Calculated properties

[PBE] LiRhAl2 (space group Fm-3m), +2% (001) biaxial strain: N(E) within ~0.2 eV of EF = 0.382 states/eV per atom, average electron speed at the Fermi level = 7.939 10⁵ m/s, strain energy = 3.760 meV per atom, average in-plane stress (σxx + σyy)/2 (tensile > 0) = 2.381 GPa
[PBEsol] Mn2RhCoGe2 (space group P-6m2): N(E) within ~0.2 eV of EF = 0.708 states/eV per atom, spin polarisation near the Fermi level = -10.98 %, max. atomic spin moment ms = 2.688 Bohr magnetons
[SCAN] WIrO6 (space group P4/mmm): N(E) within ~0.2 eV of EF = 0.381 states/eV per atom
[LAK] NiPt (space group Pm-3m): N(E) within ~0.2 eV of EF = 1.486 states/eV per atom, average electron speed at the Fermi level = 3.581 10⁵ m/s
[PBE] Pt2Sb (space group P4/nmm): N(E) within ~0.2 eV of EF = 0.478 states/eV per atom
[r2SCAN+rVV10] Ti3Nb2N5 (space group R-3m), on the lattice of Hf3Nb2N5: N(E) within ~0.2 eV of EF = 0.468 states/eV per atom
[PBEsol] bcc Rb, +2% [001] uniaxial strain: N(E) within ~0.2 eV of EF = 0.887 states/eV per atom, average electron speed at the Fermi level = 7.296 10⁵ m/s, strain energy = -0.235 meV per atom, stress along the uniaxial loading direction (positive for tension) = -0.032 GPa
[r2SCAN] Ti3Ni3Al2 (space group Pm), +1% [001] uniaxial strain: N(E) within ~0.2 eV of EF = 0.819 states/eV per atom
[AM05] CaMnIrP2 (space group I-4m2): N(E) within ~0.2 eV of EF = 0.461 states/eV per atom
[LDA] MnCu3N (space group P4/mmm) (remark: not the ground state): N(E) within ~0.2 eV of EF = 0.396 states/eV per atom, spin polarisation near the Fermi level = -55.18 %, max. atomic spin moment ms = 3.242 Bohr magnetons
[PBE] Sr2ZrNbO6 (space group I4/m): N(E) within ~0.2 eV of EF = 0.238 states/eV per atom
[r2SCAN] fcc CrH2 (remark: not the ground state): N(E) within ~0.2 eV of EF = 0.254 states/eV per atom, average electron speed at the Fermi level = 5.069 10⁵ m/s, spin polarisation near the Fermi level = 31.42 %, max. atomic spin moment ms = 2.290 Bohr magnetons
[PBE] B1 AlP: N(E) within ~0.2 eV of EF = 0.340 states/eV per atom, average electron speed at the Fermi level = 6.497 10⁵ m/s
[PBEsol] Zr3CN (space group R3c), +3% (0001) biaxial strain: N(E) within ~0.2 eV of EF = 0.776 states/eV per atom, average in-plane stress (σxx + σyy)/2 (tensile > 0) = 10.91 GPa
[PBEsol] Mg5Ag (space group R32) (remark: doubtful): N(E) within ~0.2 eV of EF = 0.292 states/eV per atom
[PBE] Ag2IBr (space group P4/mmm) (remark: doubtful): N(E) within ~0.2 eV of EF = 0.050 states/eV per atom
[PBEsol] Mo2Ru2CN3 (space group P3m1), under 12 GPa pressure: N(E) within ~0.2 eV of EF = 0.815 states/eV per atom
[PBEsol] Pt6GeSi2 (space group P31m), (0001) biaxial strain, ε∥ = +2.25%, ε⊥ = 0: N(E) within ~0.2 eV of EF = 0.180 states/eV per atom, average in-plane stress (σxx + σyy)/2 (tensile > 0) = 8.241 GPa
[r2SCAN] W2CO (space group P-6m2), constrained to the Nb2CO lattice: N(E) within ~0.2 eV of EF = 0.410 states/eV per atom, average electron speed at the Fermi level = 5.741 10⁵ m/s
[r2SCAN] Ni2CuSn (space group Fm-3m): N(E) within ~0.2 eV of EF = 0.518 states/eV per atom, average electron speed at the Fermi level = 6.504 10⁵ m/s
[vdW-DF-C09] PdCoNi6 (space group R-3m), at 10 GPa: N(E) within ~0.2 eV of EF = 1.570 states/eV per atom, spin polarisation near the Fermi level = -61.76 %, max. atomic spin moment ms = 1.808 Bohr magnetons
[PBE] PtPdGe2 (space group Pmn2_1), under 5 GPa pressure: N(E) within ~0.2 eV of EF = 0.257 states/eV per atom
[PBEsol] Li2Lu (space group Fd-3m): N(E) within ~0.2 eV of EF = 0.822 states/eV per atom
[PBE] HfTaSi (space group Amm2), +1.5% [010] uniaxial strain: N(E) within ~0.2 eV of EF = 0.725 states/eV per atom, strain energy = 1.151 meV per atom, stress along the uniaxial loading direction (positive for tension) = 1.394 GPa